Si(OH)⁻ formation through loss of neutral OH in DEA to gaseous Si(OH)2 | B2GP-PLYP-D3(BJ)//ωB97X-D3(BJ) (remark: not checked against measurements) | 0 K thermochemical limit for the reaction 4.98 eV
diamond cubic Si [Fd-3m], Te on Si's site next to interstitial O, charge 0, Cs symmetry, local vibrational mode: the 2nd highest of 2, mostly of atoms other than the defect's O | PBEsol at r²SCAN's lattice | harmonic vibrational frequency (64-site supercell, single k-point) 622 1/cm